Calculated properties

Crystal	Symmetry	Case	Method	Remark	Result
Mo	Im-3m	adsorbed atomic S on the (110) surface, unreconstructed, with the step along [1-11], on the vicinal (5 4 -1) surface with terraces 11.5 Å wide, one S per 8.1 Å of step	r²SCAN+rVV10 on rescaled PBEsol geometries	this method missed its lab check	energetic preference for the best step site over the best terrace site (positive for accumulation at steps) -0.14 eV; change in step energy per unit length on moving S from the terrace to the step 17 meV/Å; log10 of the step-to-terrace site occupancy ratio (most stable site of each, dilute Boltzmann estimate at 25 °C) -2.3; log10 of the step-to-terrace site occupancy ratio (most stable site of each, dilute Boltzmann estimate at 200 °C) -1.4; log10 of the step-to-terrace site occupancy ratio (most stable site of each, dilute Boltzmann estimate at 400 °C) -1.0
cubic W	#229	solute Sn on the (110) surface, unreconstructed, with the step along [1-11], on the vicinal (5 4 -1) surface with terraces 11.6 Å wide, one Sn per 8.2 Å of step	r²SCAN+rVV10 on rescaled PBEsol geometries	this method missed its lab check	energetic preference for the best step site over the best terrace site (positive for accumulation at steps) 0.50 eV; change in step energy per unit length on moving Sn from the terrace to the step -60 meV/Å; log10 of the step-to-terrace site occupancy ratio (most stable site of each, dilute Boltzmann estimate at 25 °C) 8.4; log10 of the step-to-terrace site occupancy ratio (most stable site of each, dilute Boltzmann estimate at 200 °C) 5.3; log10 of the step-to-terrace site occupancy ratio (most stable site of each, dilute Boltzmann estimate at 400 °C) 3.7
cubic TiN	#225	adsorbed atomic Cl on the (100) surface, unreconstructed, with the step along [010], on the vicinal (501) surface with terraces 10.5 Å wide, one Cl per 8.4 Å of step	RPBE on rescaled PBEsol geometries	the same calculation in r2SCAN+rVV10 missed its lab check	energetic preference for the best step site over the best terrace site (positive for accumulation at steps) 0.74 eV; change in step energy per unit length on moving Cl from the terrace to the step -86 meV/Å; log10 of the step-to-terrace site occupancy ratio (most stable site of each, dilute Boltzmann estimate at 25 °C) 12.5; log10 of the step-to-terrace site occupancy ratio (most stable site of each, dilute Boltzmann estimate at 200 °C) 7.9; log10 of the step-to-terrace site occupancy ratio (most stable site of each, dilute Boltzmann estimate at 400 °C) 5.5
Cu	Fm-3m	solute Bi on the (111) surface, unreconstructed, with the A step (close-packed, with a square microfacet), on the vicinal (557) surface with terraces 12.4 Å wide, one Bi per 7.6 Å of step	r²SCAN+rVV10 on rescaled PBEsol geometries	this method missed its lab check	energetic preference for the best step site over the best terrace site (positive for accumulation at steps) 0.49 eV; change in step energy per unit length on moving Bi from the terrace to the step -65 meV/Å; log10 of the step-to-terrace site occupancy ratio (most stable site of each, dilute Boltzmann estimate at 25 °C) 8.3; log10 of the step-to-terrace site occupancy ratio (most stable site of each, dilute Boltzmann estimate at 200 °C) 5.2; log10 of the step-to-terrace site occupancy ratio (most stable site of each, dilute Boltzmann estimate at 400 °C) 3.7